Calculated properties

formula	case	method	remark	net Ru atom uptake per ALD cycle at 100 °C [atoms/nm²]
Ru thermal ALD process Ru(CO)5/NH3/H2 on Ru(0001)	doses: 10 Pa for 2 s then 100 Pa for 10 s then 100 Pa for 10 s, with 5 s purges	a mean-field microkinetic model on optB88-vdW//rev-vdW-DF2 (worse than guessing on published processes)	this model missed its lab check; the model has no sink for the precursor's carbon, so any that stays limits growth; unlimited, CVD-like growth from an endless supply of gas	5.5